According to r2SCAN on HSE06 geometries, an Al substitutional on Ti in tetragonal strontium titanium oxide (charge +1, spin 1, about C1 symmetry, nucleus: Sr with 12 O at 2.66 to 2.86 Å, 2.84 Å from the atom with the most spin) (remark: some of the distortion may be the host's own) has a ⁸⁷Sr QCC (eQV_zz/h) of 11.1 MHz and a spin-up minus spin-down electron count in the atom's Voronoi cell of -0.005 electrons.